Simulation summary

Q: What does HSE06 give for the (11-20) surface of CuInS2 (#160) (9.7-Å-thick slab)?
A: The theoretical bandgap energy is 1.0 eV.
In experiments on bulk CuInS2 (chalcopyrite, I-42d), the band gap is 1.53 eV.

Task: estimate the optB86b-vdW result for Ta12OsRu3 (#139).
Answer: theoretical bandgap energy 0.0 eV

Q: What does HSE06 give for HoIn3 (Pm-3m)?
A: The theoretical bandgap energy is 0.0 eV.

Task: estimate the HSE06 result for ZrCoGe (#36) (remark: doubtful: the cell isn't fully relaxed).
Answer: theoretical bandgap energy 0.0 eV

Q: What does r2SCAN give for the (110) surface of V8Al (#139) (12.6-Å-thick slab)?
A: The theoretical bandgap energy is 0.0 eV.

Q: What does DD-RSH-CAM give for Cu3AgZn2Si2S8 (C2)?
A: The theoretical bandgap energy is 3.6 eV.

Q: What does HSE06 give for the (010) surface of Ca2Zn3In (#8) (9.1-Å-thick slab)?
A: The theoretical bandgap energy is 0.0 eV.

Q: What does HSE06 give for K2Ge2F4ICl (#6)?
A: The theoretical bandgap energy is 3.1 eV.

Q: What does PBEsol+DMFT give for the (010) surface of MnFe5Al6 (#65) (6.1-Å-thick slab)?
A: The theoretical bandgap energy is 0.0 eV.

Q: What does OFR2 give for MoPt3 (#194)?
A: The theoretical bandgap energy is 0.0 eV.

Q: What does HISS give for Ti2V10Cr3Mo (Pmmm)?
A: The theoretical bandgap energy is 0.0 eV.

Task: estimate the HISS result for the (10-10) surface of WCr2 (P63/mmc) (12.4 Å film).
Answer: theoretical bandgap energy 0.0 eV